formula	symmetry	system	method	remark	result
molybdenite (moly disulfide)	P63/mmc, #194	O_S–Re_Mo complex	DFT-r2SCAN	at or just beyond a band edge in HSE06	acceptor level (-/0) above E_v 1.17 eV
B1 barium monoselenide	-	N_Se center	DFT-HSE06	-	acceptor level (-/0) above E_v 1.84 eV; acceptor level (-/0) below E_c 0.96 eV
monoclinic hafnium(IV) oxide	-	Al_Hf–S_O complex	DFT-r2SCAN	the host may rearrange around Al_Hf–S_O(+5); Al_Hf–S_O(+5) may not be converged; a level of Al_Hf–S_O may be missing	transition level (3+/5+) above E_v 0.07 eV
K3VO3S	P21/m, #11	O_i center	DFT-HSE06	further charges may be stable	donor level (0/+) above E_v 0.71 eV; donor level (0/+) below E_c 3.62 eV; transition level (2-/0) above E_v 3.24 eV; transition level (2-/0) below E_c 1.09 eV
CaSn2F6	P-1, #2	Sb_Sn center, 2i position, fractional coordinates 0.49, 0.24, 0.13	r2SCAN+rVV10 with HSE06 band edges	further charges may be stable	transition level (-/+) above E_v 3.10 eV; transition level (-/+) below E_c 1.20 eV; transition level (3-/-) above E_v 3.11 eV; transition level (3-/-) below E_c 1.19 eV
GeSb2Se4	R-3m, #166	Va_Se center, on the 6c site with fractional coordinates (0, 0, 0.13)	DFT-HSE06	further charges may be stable	double donor level (+/2+) above E_v 0.41 eV; double donor level (+/2+) below E_c 0.00 eV; donor level (0/+) above E_v 0.41 eV; donor level (0/+) below E_c 0.00 eV
Cu2ZnSiS4 (CZSiS)	Pc, #7	H_i center	DFT-HSE06	-	transition level (-/+) above E_v 1.30 eV; transition level (-/+) below E_c 1.75 eV
BaHfSi3O9	P-6c2	Er on Ba's site	r2SCAN with HSE06 band edges	4f levels left out	donor level (0/+) above E_v 5.27 eV; donor level (0/+) below E_c 1.20 eV; acceptor level (-/0) above E_v 6.47 eV; acceptor level (-/0) below E_c 0.01 eV